Computed values

* TiMoS2Se2 (P3m1), neutral Se-on-S antisite (site 4 of 4), 36-atom cell: GFN1-xTB (tight binding) (remark: doubtful: it relaxed to a cell whose proportions differ from the given one's by over 8%) density of states within about 0.4 eV of the Fermi energy 0.455 states/eV per atom
* CuNiS2 (P3m1, #156), zinc on the nickel site (site 3 of 3), 1 in every 9 substituted: PBEsol density of states within about 0.4 eV of the Fermi energy 0.486 states/eV per atom
* HfNbCN (R3m), O substituting for N, 25% O: rev-vdW-DF2 density of states within about 0.4 eV of the Fermi energy 0.279 states/eV per atom
* PtFe (C2/m), neutral Fe vacancy, 32-atom cell: PBE density of states within about 0.4 eV of the Fermi energy 0.961 states/eV per atom, spin polarization near the Fermi level -56.81 %, total magnetization of the cell 48.32 μ_B, maximum site-projected spin moment 2.981 μ_B